DFT results

formula & symmetry & case & theory & result \\
\hline
WPt5 & Cmmm & (100) surface, 7.8 Å film & DFT (r2SCAN) & electronic DOS in a window of about ±0.2 eV centered on the Fermi energy 0.807 states/eV per atom \\
tetragonal CuHfSc & I4mm & - & hybrid DFT (HSE06) & electronic DOS in a window of about ±0.2 eV centered on the Fermi energy 0.947 states/eV per atom; average electron speed at the Fermi level 2.677 10⁵ m/s \\
tetragonal Ru$_3$ScTi$_2$ & P4/mmm & - & DFT (PBEsol) & electronic DOS in a window of about ±0.2 eV centered on the Fermi energy 0.356 states/eV per atom; isotropic shear modulus μ (Hill approximation) 96.40 GPa; modulus of elasticity (Hill average) 249.7 GPa; elastic constant C$_{11}$ 392.1 GPa; elastic constant C$_{12}$ 114.5 GPa; elastic constant C$_{13}$ 113.0 GPa \\
FePdNi4 & C2/m & (110) surface, 12.8 Å film & DFT (LDA) & electronic DOS in a window of about ±0.2 eV centered on the Fermi energy 1.165 states/eV per atom; electron spin polarization in an energy window around E$_F$ -68.44 %; maximum spin magnetic moment on a single atom 2.938 μB \\
CaRuSn & - & (100) film, about 9 Å thick (on the ordered crystal's own axes) & DFT (r2SCAN) & electronic DOS in a window of about ±0.2 eV centered on the Fermi energy 0.520 states/eV per atom \\
tetragonal CaGa$_2$Pt$_2$ & P4/nmm & - & DFT (r2SCAN) & electronic DOS in a window of about ±0.2 eV centered on the Fermi energy 0.418 states/eV per atom \\
tetragonal CuRhTi (110) & I4mm & d$_{slab}$ = 11.1 Å & BLYP & electronic DOS in a window of about ±0.2 eV centered on the Fermi energy 0.770 states/eV per atom \\
Fe2Pt2Pd5 & C2/m & (100) surface, 8.2 Å film & vdW-DF & electronic DOS in a window of about ±0.2 eV centered on the Fermi energy 1.017 states/eV per atom; electron spin polarization in an energy window around E$_F$ -40.60 %; maximum spin magnetic moment on a single atom 3.178 μB \\
ZrIn3 & - & (100) film, about 11 Å thick & vdW-DF3-opt1 & electronic DOS in a window of about ±0.2 eV centered on the Fermi energy 0.751 states/eV per atom \\
IrSr$_2$ & - & slab model of the (110) surface, thickness ~8 Å, Rh replacing the outermost Ir atoms & DFT (r2SCAN) & electronic DOS in a window of about ±0.2 eV centered on the Fermi energy 0.781 states/eV per atom \\
Y3C2 & R-3m & - & DFT (r2SCAN) & electronic DOS in a window of about ±0.2 eV centered on the Fermi energy 0.262 states/eV per atom \\
tetragonal GeNbSc (001) & I4/mmm & d$_{slab}$ = 7.4 Å & DFT (r2SCAN) & electronic DOS in a window of about ±0.2 eV centered on the Fermi energy 0.527 states/eV per atom \\
monoclinic CrS$_6$V$_2$ & C2/m & - & DFT (r2SCAN) & electronic DOS in a window of about ±0.2 eV centered on the Fermi energy 0.460 states/eV per atom; electron spin polarization in an energy window around E$_F$ 84.45 %; maximum spin magnetic moment on a single atom 2.585 μB \\
Cu3Au-type Cu$_3$Pd & - & - & mBEEF & electronic DOS in a window of about ±0.2 eV centered on the Fermi energy 0.373 states/eV per atom; average electron speed at the Fermi level 7.128 10⁵ m/s \\
tetragonal CaNi$_5$Sc$_4$ (110) & P4/mmm & d$_{slab}$ = 4.5 Å & DFT (LDA) & electronic DOS in a window of about ±0.2 eV centered on the Fermi energy 0.791 states/eV per atom \\
tetragonal AlInS$_2$ (100) & I4/mcm & d$_{slab}$ = 7.8 Å & SCAN+rVV10 & electronic DOS in a window of about ±0.2 eV centered on the Fermi energy 0.087 states/eV per atom \\
tetragonal CaGeTa & P4/nmm & - & DFT (LDA) & electronic DOS in a window of about ±0.2 eV centered on the Fermi energy 0.513 states/eV per atom \\
rhombohedral Fe (iron) & R$\bar{3}$m & (0001) surface, d$_{slab}$ = 7.7 Å & DFT (LDA) & electronic DOS in a window of about ±0.2 eV centered on the Fermi energy 1.615 states/eV per atom; electron spin polarization in an energy window around E$_F$ -0.57 %; maximum spin magnetic moment on a single atom 0.770 μB \\
Heusler TiPd2Sn & Fm-3m & (110) surface, 6.8 Å film & r2SCAN+D3(BJ) & electronic DOS in a window of about ±0.2 eV centered on the Fermi energy 0.886 states/eV per atom \\
orthorhombic B$_2$MoSc (010) & Amm2 & d$_{slab}$ = 8.1 Å & DFT (r2SCAN) & electronic DOS in a window of about ±0.2 eV centered on the Fermi energy 0.620 states/eV per atom \\
rhombohedral Cu$_2$Ni$_2$Ru (10$\bar{1}$1) & R$\bar{3}$m & d$_{slab}$ = 4.4 Å & DFT (PBEsol) & electronic DOS in a window of about ±0.2 eV centered on the Fermi energy 1.388 states/eV per atom \\
CrIrNi & - & slab model of the (010) surface, thickness: approx. 8 Å, indexing: ordered cell, substitution: W for outermost Cr & hybrid DFT (HSE06) & electronic DOS in a window of about ±0.2 eV centered on the Fermi energy 0.481 states/eV per atom \\
orthorhombic BaPdSr$_2$ (001) & Cmcm & d$_{slab}$ = 10.4 Å & DFT (r2SCAN) & electronic DOS in a window of about ±0.2 eV centered on the Fermi energy 0.852 states/eV per atom \\
monoclinic AuSbSn$_3$ (001) & P2$_1$/c & d$_{slab}$ = 12.0 Å & hybrid DFT (HSE06) & electronic DOS in a window of about ±0.2 eV centered on the Fermi energy 0.364 states/eV per atom \\
tetragonal CrTa$_8$ (110) & I4/mmm & d$_{slab}$ = 20.6 Å & vdW-DF3-opt2 & electronic DOS in a window of about ±0.2 eV centered on the Fermi energy 1.288 states/eV per atom \\
monoclinic V$_4$W$_5$ & C2/m & - & DFT (PBEsol) & electronic DOS in a window of about ±0.2 eV centered on the Fermi energy 0.666 states/eV per atom \\
tetragonal Ag$_6$Al (001) & I4/mmm & d$_{slab}$ = 13.5 Å & DFT (LDA) & electronic DOS in a window of about ±0.2 eV centered on the Fermi energy 0.232 states/eV per atom \\
Y2NiSi2 & C2/m & (001) surface, 8.8 Å film & DFT (r2SCAN) & electronic DOS in a window of about ±0.2 eV centered on the Fermi energy 0.428 states/eV per atom \\
NiAu2Sb6 & P-31m & - & hybrid DFT (HSE06) & electronic DOS in a window of about ±0.2 eV centered on the Fermi energy 0.316 states/eV per atom \\
rhombohedral AuCuRh$_2$Sc$_4$ (10$\bar{1}$0) & R$\bar{3}$m & d$_{slab}$ = 6.6 Å & DFT (r2SCAN) & electronic DOS in a window of about ±0.2 eV centered on the Fermi energy 0.692 states/eV per atom \\
monoclinic Ca$_3$Ge$_4$Zn$_2$ & C2/m & - & DFT (PBEsol) & electronic DOS in a window of about ±0.2 eV centered on the Fermi energy 0.208 states/eV per atom; isotropic shear modulus μ (Hill approximation) 39.29 GPa; modulus of elasticity (Hill average) 96.59 GPa; VRH Poisson's ratio 0.229; polycrystalline longitudinal sound velocity 4.804 km/s; polycrystalline transverse sound velocity 2.848 km/s \\
tetragonal GeLa$_2$Pd$_2$ & P4/mbm & - & rev-vdW-DF2 & electronic DOS in a window of about ±0.2 eV centered on the Fermi energy 0.637 states/eV per atom \\